Simulation summary

AlNiCo3Ge3 (R3) was studied in DFT-r2SCAN, where its interband contribution to ε_2 at 0.5 eV equals 41, its interband contribution to ε_2 at 0.75 eV equals 41, its interband contribution to ε_2 at 1 eV equals 25, its interband contribution to ε_2 at 1.25 eV equals 18, its interband contribution to ε_2 at 1.5 eV equals 24 and its interband contribution to ε_2 at 2 eV equals 25.
YbCsS2 (R-3m) was studied in r2SCAN+rVV10, where its interband contribution to ε_2 at 0.5 eV equals 0.74, its interband contribution to ε_2 at 0.75 eV equals 6.0, its interband contribution to ε_2 at 1 eV equals 2.6, its interband contribution to ε_2 at 1.25 eV equals 1.2, its interband contribution to ε_2 at 1.5 eV equals 0.90 and its interband contribution to ε_2 at 2 eV equals 0.91.
Al2Pt8Zr (Immm) was studied in DFT-r2SCAN, where its interband contribution to ε_2 at 0.5 eV equals 72, its interband contribution to ε_2 at 0.75 eV equals 39, its interband contribution to ε_2 at 1 eV equals 30, its interband contribution to ε_2 at 1.25 eV equals 29, its interband contribution to ε_2 at 1.5 eV equals 31 and its interband contribution to ε_2 at 2 eV equals 25.
Within DFT-r2SCAN, PtIrMo (Imm2) is found to have an interband contribution to ε_2 at 0.5 eV of 39, an interband contribution to ε_2 at 0.75 eV of 40, an interband contribution to ε_2 at 1 eV of 41, an interband contribution to ε_2 at 1.25 eV of 47, an interband contribution to ε_2 at 1.5 eV of 45 and an interband contribution to ε_2 at 2 eV of 45.
Pt2MgSc2La (P-3m1) was studied in DFT-r2SCAN, where its interband contribution to ε_2 at 0.5 eV equals 53, its interband contribution to ε_2 at 0.75 eV equals 42, its interband contribution to ε_2 at 1 eV equals 28, its interband contribution to ε_2 at 1.25 eV equals 27, its interband contribution to ε_2 at 1.5 eV equals 20 and its interband contribution to ε_2 at 2 eV equals 17.
Within DFT-r2SCAN, Y3Ca (P-6m2) is found to have an interband contribution to ε_2 at 3 eV of 7.7 and an interband contribution to ε_2 at 5 eV of 3.2.
Within DFT-r2SCAN, AuAg2Mg4 (R-3m) is found to have an interband contribution to ε_2 at 3 eV of 5.5 and an interband contribution to ε_2 at 5 eV of 2.5.
In9Ir2Sr (P6/mmm) was studied in DFT-r2SCAN, where its interband contribution to ε_2 at 0.5 eV equals 15, its interband contribution to ε_2 at 0.75 eV equals 17, its interband contribution to ε_2 at 1 eV equals 26, its interband contribution to ε_2 at 1.25 eV equals 36, its interband contribution to ε_2 at 1.5 eV equals 45 and its interband contribution to ε_2 at 2 eV equals 30.